Simulation summary

| Formula | Symmetry | System | Theory | Remark | Result |
|---|---|---|---|---|---|
| gaseous W(CF3)F5 | - | name: pentafluoro(trifluoromethyl)tungsten | ωB97M-V//ωB97X-D3(BJ) | not checked against measurements; probably too low, as the hole spreads too widely | vertical IP 12.21 eV |
| amorphous HfO2 surface with an OH density of 6.7 nm⁻² | - | reaction Hf(NMe2)4 → HfC8H24N4(H)* (in which the surface's O-H bond parts, with what it took from the surface in brackets; Hf(NMe2)4 = tetrakis(dimethylamido)hafnium) at a full inhibitor layer of butylamine (bound by BuNH2 + OH* → C4H10N* + H2O; 4.2 per nm²), at a gas pressure of 10 Pa, in a 1.19 nm² simulation cell | transition-state theory on HSE06-D3(BJ)//r2SCAN+rVV10 | not checked against measurements; a product has no bond to the surface, and might desorb; an unconfirmed saddle; one patch of a glass that a learned potential made; the product can fall back, so it assumes a further step that takes 1 s; with estimated vibrations | base-10 logarithm of the per-site net rate in s⁻¹ at 150 °C, assuming no competing reactions -26.0; base-10 logarithm of the per-site net rate in s⁻¹ at 250 °C, assuming no competing reactions -25.0; base-10 logarithm of the per-site net rate in s⁻¹ at 350 °C, assuming no competing reactions -24.3 |
| amorphous In-Ga-Zn-O (In:Ga:Zn = 3:1:2) | - | O atom (bonded to 4 In; 2.35 Å from the defect) at an O vacancy (charge 0; the missing O was bonded to 3 In and 1 Zn; nearest metals Zn at 1.5 Å, In at 2.0 Å, In at 2.4 Å, In at 2.7 Å and In at 3.4 Å) | DFT (r2SCAN) | such values missed their lab check; a learned potential made the glass; includes a lasting rearrangement of the glass | nuclear quadrupole coupling constant C_Q of ¹⁷O 1.84 MHz; quadrupolar asymmetry 0.77 |
| F interstitial in amorphous InGaZnO4 (cooling rate 3 K/ps) | - | fluoride site at q = -1, bond lengths F–Ga 2.07 Å and F–In 2.12 Å, EF at the CBM, referenced to ½F2 | DD-PBE0 | a learned potential made the glass; not checked against measurements; one site in one model | formation energy in charge state -1 -3.52 eV |
| insertion channel of the gas-phase SiF2 + AlH(CH3)2 reaction leading to Al(SiHF2)(CH3)2 | - | - | ωB97X-D3(BJ) | - | Al Hirshfeld charge (product) 0.52 e; Si Hirshfeld charge (product) 0.33 e |
| L12 Al3Sc(111) / 7 atomic planes of N-terminated rock-salt TiN(111) / L12 Al3Sc(111) junction | - | stack order bottom-up, domain matching of 1:4:1 surface cells, strains within 2.3%, close-packed directions coincident, electrodes aligned | DFT (r2SCAN) | an idealized interface | vertical distance between the facing atomic planes of TiN and the Al3Sc below it 1.14 Å; shortest Al-N contact at the bottom TiN-on-Al3Sc interface 1.99 Å; shortest Al-Ti contact at the bottom TiN-on-Al3Sc interface 2.95 Å; shortest Sc-N contact at the bottom TiN-on-Al3Sc interface 2.17 Å; shortest Sc-Ti contact at the bottom TiN-on-Al3Sc interface 3.09 Å |
| unsupported (110) nanosheet comprising 8 cationic layers of orthorhombic Pca21-ZrO2 | - | polar along c, each face carrying 3 H2O per 37 Å² surface cell | one-shot HSE06 on r2SCAN+rVV10 orbitals and geometries | not checked against measurements; sensitive to the arrangement of H | ionisation energy change ΔIE from the bare film (bulk band-edge reference, two-face average) -0.23 eV |
| loss of the acetylacetonate ligand from Al(N(CH3)2)(acac)* to give Al(N(CH3)2)* and acac* on Al/Ni-terminated NiAl(110) | - | acac: acetylacetonate | rev-vdW-DF2 | this method missed its lab check | Ea from the adsorbed reactant 1.87 eV |
| amorphous Al2O3 surface with an OH density of 7.2 nm⁻² | - | reaction O-H* + MoO2Cl2 → O-MoO2Cl* + HCl at a full inhibitor layer of pyrrole (bound by pyrrole + OH* → C4H4N* + H2O; 2.7 per nm²), 1.11 nm² periodic slab model | r2SCAN+rVV10 | one patch of a glass that a learned potential made; the slab has a lower form | reacting H-Cl distance at the transition state 1.45 Å; reacting Mo-O distance at the transition state 1.85 Å; reacting O-H distance at the transition state 1.36 Å; reacting Mo-Cl distance at the transition state 2.76 Å |
| In-Ga-O in the amorphous phase (In:Ga at. ratio 3:1) | - | Ga atom (bonded to 4 O; 2.40 Å from the defect) at an O vacancy (charge +2; the missing O was bonded to 2 In and 1 Ga; nearest metals In at 2.1 Å, Ga at 2.4 Å, In at 2.8 Å, In at 3.1 Å and In at 3.5 Å) | HSE06 on r2SCAN geometries | such values missed their lab check; a learned potential made the glass; includes a lasting rearrangement of the glass | quadrupole interaction constant C_Q of the ⁷¹Ga nucleus 18.6 MHz |
| single Cu adatom on the Ta(110) surface alloy with 25 at.% Ag in the outermost layer | - | - | transition-state theory on r2SCAN+rVV10 | not checked against measurements; the added element's arrangement is assumed; the prefactor is assumed, and may be tenfold off | adatom-surface atom exchange rate per path at 25 °C 0.019 s⁻¹; adatom-surface atom exchange rate per path at 100 °C 12 s⁻¹; adatom-surface atom exchange rate per path at 250 °C 20000 s⁻¹; adatom-surface atom exchange rate per path at 400 °C 1.2e+06 s⁻¹ |
| P42/nmc-phase Hf0.5Zr0.5O2 whose cation sites are 12.5% Al and whose anion sites are 6.25% F | - | σ = 0, single SQS configuration, Hf14Zr14Al4O60F4 | hybrid DFT (HSE06) | not checked against measurements; the tetragonal cell is distorted, and is tetragonal only on average | shortest cell edge in the pseudocubic setting 5.004 Å; bpc (apc ≤ bpc ≤ cpc) 5.066 Å; maximum pseudocubic lattice parameter 5.278 Å |
| amorphous silicon oxycarbide with 9% C and no H (modelled as Si42C10O64) | - | one Cl2 molecule, at one cell's bottleneck, in a ring of 7 Si and 7 O atoms, centred 2.24 Å from the nearest atom of the undisturbed glass, closest contact Cl to O 2.63 Å | r2SCAN on r2SCAN+rVV10 geometries | not checked against measurements; the glass is a bond-switching model; for the intact gas, which may also react with the glass | ETS − E_gas for permeation (TS: highest point of the easiest path through the glass, gas: free-gas reference state) 2.32 eV; diffusion barrier (highest point on the lowest-barrier path through the glass, relative to the lowest-energy site) 2.56 eV |
| (101) surface of α-cristobalite SiO2 with a single-silanol density of 4.9 nm⁻² | - | Cl atom (in Cl2Si; bonded to Si; one of 2 alike) of the adsorbed product of the step O-Si(nPr)Cl2* + H → O-SiCl2* + C3H8 (earlier: Si(nPr)Cl3 binds at O-H and loses Cl as HCl), surface concentration Γ = 0.61 nm⁻² | PBEsol ΔSCF on r2SCAN+rVV10 geometries | its lab check passed, but had no case like this; the product may have lower forms | chlorine 2p3/2 ionisation energy referred to the adsorbate-free surface's vacuum level after calibration against a single measured line 205.75 eV |
| ligand exchange [VO2(H2O)4]⁺ + C4H6O6 → [VO2(C4H6O6)(H2O)3]⁺ + H2O in water | - | ligand, in any protonation state: L-tartrate | PBE0-D3(BJ)/SMD//B3LYP-D4 with no outer waters | not checked against measurements, and ωB97M-V/SMD's mean absolute error on binding constants is 8.1 log units | log K at 25 °C -3.6 |
| NO adsorbed on a free monolayer of MoS2 | - | coverage 0.72 per nm², intact | HSE06-D3//r2SCAN+rVV10 | not checked against measurements | E_ads (negative for stable adsorption) -0.14 eV |
| amorphous In-Ga-Zn-O (In:Ga:Zn = 5:1:6) | - | In atom (with a share of the trapped electrons; neighbours O at 2.14, 2.17 and 2.18 Å; nearest metal In at 3.07 Å; 1.49 Å from the defect) at an O vacancy (charge 0; the missing O was bonded to 4 In; nearest metals In at 1.5 Å, In at 2.1 Å, In at 2.2 Å, In at 2.6 Å and Zn at 3.7 Å) | DFT (r2SCAN) | a learned potential made the glass | additional s electron count in the atom's sphere compared with its defect-free value 0.14 |
| hexagonal GaN (P63mc) in which O substitutes for 1.39% of the N (dopant concentration 6.1×10²⁰ cm⁻³) | - | periodic dopants in the neutral charge state, lattice vectors of the r2SCAN-relaxed undoped host | DFT (r2SCAN) | not checked against measurements | spin-orbit correction to the Fermi energy measured from the conduction band minimum of the undoped host with rigid bands at the same electron density 0.000 eV |
| La2CCl | R-3m | after r2SCAN structural relaxation | hybrid DFT (HSE06) | - | Sharvin conductance per unit area through the (0001) plane 0.170 ×10¹⁵ S/m²; Sharvin conductance per unit area through the (10-10) plane 0.418 ×10¹⁵ S/m²; Sharvin conductance per unit area through the (11-20) plane 0.424 ×10¹⁵ S/m²; Sharvin conductance per unit area through the (10-11) plane 0.414 ×10¹⁵ S/m² |
| wurtzite GaN with Zr on 18.8% of the cation sites and compensating vacancies on 6.25% of the cation sites | - | stress-free, one quasi-random Ga36Zr9N48 cell | DFT (PBEsol) | not checked against measurements | a-axis lattice constant 3.274 Å; c lattice parameter 5.180 Å |
| surface reaction SiH2CH3_ads → CH3_ads + SiH2_ads on tetragonal WSi2(112), Si termination | - | - | RPBE//rev-vdW-DF2 | - | Ea from the adsorbed reactant 1.09 eV |
| amorphous In-Zn oxide (In:Zn = 1:5) | - | Zn atom (bonded to 5 O; 3.48 Å from the defect) at an O vacancy (charge +2; the missing O was bonded to 2 In and 2 Zn; nearest metals In at 1.8 Å, Zn at 2.2 Å, Zn at 2.5 Å, In at 2.9 Å and Zn at 3.2 Å) | DFT (r2SCAN) | not checked against measurements; a learned potential made the glass; without the cell's charged background, about 0.2 eV higher per unit of positive charge; with the core hole its sign may differ | Zn 1s binding energy shift in the initial-state approximation, relative to the Zn mean in the pristine film -0.43 eV; initial-state Zn 1s core-level shift (CLS) from the same atom's binding energy in the pristine structure 0.17 eV |
| amorphous In-Ga-Zn-O (In:Ga:Zn = 1:2:1) | - | O vacancy (charge +1; the missing O was bonded to 1 In and 2 Ga; nearest metals Ga at 1.7 Å, In at 1.8 Å, Ga at 2.8 Å, Zn at 3.3 Å and Ga at 3.4 Å) | DFT (r2SCAN) | not checked against measurements; a learned potential made the glass; this form is never the stable one in HSE06 | standard deviation of the full EPR spectrum due to In, Ga and H hyperfine splittings 235.7 mT; root-mean-square width of the entire electron spin resonance spectrum arising from indium, gallium and hydrogen hyperfine interactions (neglecting the nucleus that broadens it most) 46.9 mT; participation ratio (PR) of the spin density as a fraction of a roughly 170-atom cell 0.050 |
| amorphous In-Ga-Zn-O (In:Ga:Zn = 1:3:6) | - | O atom (neighbours Ga at 1.84 Å (which has 4 O), Ga at 1.90 Å (4 O), Zn at 2.12 Å (4 O)), defect-free, melt-quenched sample 2 | HSE06 ΔSCF on r2SCAN geometries | not checked against measurements; a learned potential made the glass | O 1s binding energy relative to the average for oxygen in the defect-free film 0.40 eV |
| loss of one H atom from adsorbed Ti(NH2)Br3 to the N/Ti-terminated TiN(100) surface, leaving Ti(NH)Br3* and H* | - | - | optB88-vdW//rev-vdW-DF2 | this method puts whole depositions too far uphill | energy of reaction with all species adsorbed separately 0.71 eV |
| gaseous [GaBr3]2 | - | name: gallium tribromide dimer | PBE0-D3(BJ)//ωB97X-D3(BJ) | - | vertical IP 9.97 eV |
| an isolated pair of neutral K and Se atoms | - | lowest electronic state found, head-on collision, by centre-of-mass energy | scalar-relativistic LDA | not checked against measurements | closest-approach distance at 1 eV 1.927 Å; closest-approach distance at 3 eV 1.814 Å; closest-approach distance at 10 eV 1.588 Å; closest-approach distance at 30 eV 1.319 Å; closest-approach distance at 100 eV 1.035 Å; closest-approach distance at 300 eV 0.771 Å |
| clean Mo(110) | - | Hf atom (bonded to 4 F, and to Mo of the surface) of intact adsorbed HfF4, surface concentration Γ = 0.89 nm⁻² | r2SCAN ΔSCF on r2SCAN+rVV10 geometries | its lab check passed, but had no case like this; its calibration, in a metal, may not carry over; less sure for a transition metal in a compound | Fermi-referenced Hf 4f7/2 XPS binding energy calibrated to a single measured peak 15.79 eV |
| Cl-decorated O vacancy near the interface of amorphous SiO2 on amorphous InGaZnO4 (interface model 2) | - | 3.2 angstroms inside the InGaZnO4 (amorphous) from interface 1 | DFT (r2SCAN) | one site in one model; not checked against measurements | energy released on binding a free Cl atom, with the defect in charge state +1 both before and after 4.12 eV; binding energy with respect to atomic Cl (positive = exothermic binding) at EF = EC of amorphous InGaZnO4 3.72 eV |
| diamond (C) | - | F_C, neutral charge state, 1 unpaired electron, defect concentration 1 × 10²⁰ cm⁻³ | r2SCAN + T-matrix and Boltzmann transport | this method missed its lab check; leaves out scattering by the defect's spin or reorientation | kL (T = 300 K, boundary scattering length 20 nm) 61.5 W m⁻¹ K⁻¹; kL (T = 300 K, boundary scattering length 100 nm) 158 W m⁻¹ K⁻¹; kL (T = 300 K, boundary scattering length 1000 nm) 307 W m⁻¹ K⁻¹ |
| diamond cubic Si | Fd-3m | (In_Si–V_Si) defect complex, net magnetization 1 μB (q = 0), 2 μB (q = -1) | DD-r2SCAN | it has rearranged away from the named sites; the spin is unsure | configuration-coordinate difference ΔQ between the q = 0 and q = -1 equilibrium geometries 0.66 amu^½ Å; largest atomic displacement between the 0 and -1 charge states 0.03 Å |
| clean W(110) | - | ordered monolayer of the sulfonic acid C8H18O3S (R-SO3H → RSO3* + ½ H2, R = octyl), areal density 4.04 nm⁻², 2-molecule supercell | optB88-vdW on rev-vdW-DF2 geometries | not checked against measurements; noisy by about 0.05 eV | work function of the bare surface 5.07 eV |